Computed values

At the r2SCAN level, intermetallic Sc2MgIn5 (Pbam) shows a Vzz at the Sc nucleus of 0.10 ×10²¹ V/m², a ηQ(Sc) of 0.29, a magnitude of the Sc quadrupole coupling constant of 0.539 MHz, a highest Sc NQR frequency of 0.115 MHz, a Vzz at the Mg nucleus of 0.75 ×10²¹ V/m² and a ηQ(Mg) of 0.29.

At the r2SCAN level, RbRhNp2S4 (rubidium rhodium neptunium sulfide) (Cmcm) shows a Vzz at the Rb nucleus of -2.67 ×10²¹ V/m², a ηQ(Rb) of 0.51, a magnitude of the Rb quadrupole coupling constant of 8.60 MHz, a highest Rb NQR frequency of 4.48 MHz, a Vzz at the Rh nucleus of -8.79 ×10²¹ V/m² and a ηQ(Rh) of 0.75.

According to r2SCAN, Mg4Pt7Ge6 (magnesium platinum germanide) (Im-3m) has a Vzz at the Mg nucleus of 2.94 ×10²¹ V/m², a ηQ(Mg) of 0.00, a magnitude of the Mg quadrupole coupling constant of 14.1 MHz, a highest Mg NQR frequency of 4.24 MHz, a Vzz at the Ge nucleus of -2.20 ×10²¹ V/m² and a ηQ(Ge) of 0.00.

At the r2SCAN level, intermetallic La3ZnIn (Cmcm) shows a Vzz at the Zn nucleus of -0.92 ×10²¹ V/m², a ηQ(Zn) of 0.04, a magnitude of the Zn quadrupole coupling constant of 2.73 MHz, a highest Zn NQR frequency of 0.818 MHz, a Vzz at the In nucleus of -1.24 ×10²¹ V/m² and a ηQ(In) of 0.20.

At the r2SCAN level, CsTl2In3F12 (R-3m) shows a Vzz at the In nucleus of -9.70 ×10²¹ V/m², a ηQ(In) of 0.25, a magnitude of the In quadrupole coupling constant of 181 MHz and a highest In NQR frequency of 30.0 MHz.

At the r2SCAN level, Rb2ThUN4 (rubidium thorium uranium nitride) (P2/m) shows a Vzz at the Th nucleus of 79.5 ×10²¹ V/m², a ηQ(Th) of 0.48, a magnitude of the Th quadrupole coupling constant of 5975 MHz, a highest Th NQR frequency of 1721 MHz, a Vzz at the U nucleus of 73.5 ×10²¹ V/m² and a ηQ(U) of 0.37.

At the r2SCAN level, KLi2Cu3As2 (potassium lithium copper arsenide) (R-3m) shows a Vzz at the K nucleus of -0.41 ×10²¹ V/m², a ηQ(K) of 0.00, a magnitude of the K quadrupole coupling constant of 0.603 MHz, a highest K NQR frequency of 0.301 MHz, a Vzz at the Li nucleus of 0.181 ×10²¹ V/m² and a ηQ(Li) of 0.00.

At the r2SCAN level, ScPd6Si4 (P-6m2) shows a Vzz at the Sc nucleus of -2.52 ×10²¹ V/m², a ηQ(Sc) of 0.00, a magnitude of the Sc quadrupole coupling constant of 13.4 MHz and a highest Sc NQR frequency of 2.88 MHz.

At the r2SCAN level, LaPd2SnAs (P4/nmm) shows a Vzz at the As nucleus of -9.53 ×10²¹ V/m², a ηQ(As) of 0.00, a magnitude of the As quadrupole coupling constant of 71.7 MHz and a highest As NQR frequency of 35.8 MHz.

At the r2SCAN level, Li2SrGeS4 (I-42m) shows a Vzz at the S nucleus of 14.0 ×10²¹ V/m², a ηQ(S) of 0.09, a magnitude of the S quadrupole coupling constant of 23.5 MHz and a highest S NQR frequency of 11.8 MHz.

At the r2SCAN level, intermetallic Sc8RuAg2 (C2/m) shows a Vzz at the Ru nucleus of -8.99 ×10²¹ V/m², a ηQ(Ru) of 0.40, a magnitude of the Ru quadrupole coupling constant of 100 MHz, a highest Ru NQR frequency of 29.1 MHz, a Vzz at the Ag nucleus of -8.23 ×10²¹ V/m² and a ηQ(Ag) of 0.28.

At the r2SCAN level, ScPaV2O8 (I-4) shows a Vzz at the Sc nucleus of 0.58 ×10²¹ V/m², a ηQ(Sc) of 0.00, a magnitude of the Sc quadrupole coupling constant of 3.10 MHz and a highest Sc NQR frequency of 0.665 MHz.